Calculated properties

compound  symmetry  case  method  atomic volume [Å³ per atom]
MgCs2SiTeSe3  Cm, no. 8  -  PET-OMat-S (machine-learned potential)  35
ordered In0.5Ga0.5Te  I222, no. 23  P = 2 GPa  PET-OMat-S (machine-learned potential)  29
InAl3NAs3  P3m1, no. 156  -  DFT-PBEsol  21
RbSbSeTe  R3m, no. 160  -  DFT-HSE06  34
ordered CdSe0.8Te0.2  R3m, no. 160  -  Stillinger-Weber (force field)  29
Ta2TiGe3C6  P3m1, no. 156  -  DFT-HSE06  13
CSe2  Cmce  at 4 GPa  r2SCAN+rVV10  22
LaPt4CuGa2  R-3m  -  vdW-DF2  20